r²SCAN + Landauer transport predicts that B at the Σ5 (310)[001] symmetric tilt grain boundary in fcc Ir (interstitial site, solute coverage 1.07 atoms/nm²) (remark: this method missed its lab check on pure metals' clean boundaries; may not be converged) has a solute contribution to the specific grain boundary resistance of -0.001 fΩ m², a specific resistance of 0.788 fΩ m², a mean electron reflection probability of 61.7 % and a Landauer conductance per unit area of 0.7832 ×10¹⁵ S/m².

PBEsol + Landauer transport predicts that interstitial O at the asymmetric 64° grain boundary (8 -9 1 12)/(3 2 -5 -18) in hcp Ru (site ranked 3 of 159 from the most stable by a learned potential, 0.8 solute atoms per nm²) (remark: the same calculation in r2SCAN missed its lab check on pure metals' clean boundaries) has a solute contribution to the specific grain boundary resistance of 0.010 fΩ m², a specific resistance of 0.701 fΩ m², a 1 − T̄ for electrons incident from the (8 -9 1 12) grain (T̄ = mean transmission probability) of 53.7 %, a 1 − T̄ for electrons incident from the (3 2 -5 -18) grain (T̄ = mean transmission probability) of 55.6 % and a Landauer conductance per unit area of 0.7790 ×10¹⁵ S/m².

LAK + Landauer transport predicts that P at the Σ = 5 (310)[001] symmetric tilt grain boundary in bcc Mo (interstitial site, solute coverage 3.19 atoms/nm²) (remark: the same calculation in r2SCAN missed its lab check on pure metals' clean boundaries; the solute changed the boundary's structure; may not be converged) has a solute contribution to the specific grain boundary resistance of 0.165 fΩ m², a specific resistance of 0.868 fΩ m², a mean electron reflection probability of 50.7 % and a Landauer conductance per unit area of 0.5838 ×10¹⁵ S/m².

r²SCAN + Landauer transport gives Ru substituting for Ni at the Σ5 (310)[001] symmetric tilt grain boundary in CsCl-type NiAl (3.86 solute atoms per nm²) (remark: this method missed its lab check on pure metals' clean boundaries; may not be converged) a solute contribution to the specific grain boundary resistance of 0.067 fΩ m², a specific resistance of 0.641 fΩ m², a mean electron reflection probability of 39.1 % and a Landauer conductance per unit area of 0.6095 ×10¹⁵ S/m².

LAK + Landauer transport gives Sn substituting for Al at the Σ3 (112)[1-10] symmetric tilt grain boundary in CsCl-type RuAl (4.59 solute atoms per nm²) (remark: the same calculation in r2SCAN missed its lab check on pure metals' clean boundaries; the functionals differ widely on the added resistance; may not be converged) a solute contribution to the specific grain boundary resistance of -0.012 fΩ m², a specific resistance of 0.685 fΩ m², a mean electron reflection probability of 48.3 % and a Landauer conductance per unit area of 0.7054 ×10¹⁵ S/m².

PBEsol + Landauer transport gives phosphorus at a coherent Σ3 (111)[1-10] twin boundary in face-centered cubic copper (substitutional at Cu site, 3.01 solute atoms/nm²) (remark: the same calculation in r2SCAN missed its lab check on pure metals' clean boundaries; the solute hardly binds there; the solute's site lies off the boundary plane; may not be converged) a solute contribution to the specific grain boundary resistance of 0.198 fΩ m², a specific resistance of 0.225 fΩ m², a mean electron reflection probability of 20.0 % and a Landauer conductance per unit area of 0.8907 ×10¹⁵ S/m².

r²SCAN + Landauer transport predicts that the S_Si substitutional defect at the (011) twin boundary of MnP-type NiSi (number of solute atoms per unit GB area = 3.01 nm⁻²) (remark: this method missed its lab check on pure metals' clean boundaries; may not be converged) has a solute contribution to the specific grain boundary resistance of 0.24 fΩ m², a specific resistance of 2.07 fΩ m², a mean electron reflection probability of 53.9 % and a Landauer conductance per unit area of 0.2597 ×10¹⁵ S/m².

r²SCAN + Landauer transport predicts that P at the Σ3(112)[1-10] symmetric tilt GB in fcc Rh (interstitial site, solute coverage 5.65 atoms/nm²) (remark: this method missed its lab check on pure metals' clean boundaries; may not be converged) has a solute contribution to the specific grain boundary resistance of 0.118 fΩ m², a specific resistance of 0.485 fΩ m², a mean electron reflection probability of 52.9 % and a Landauer conductance per unit area of 1.090 ×10¹⁵ S/m².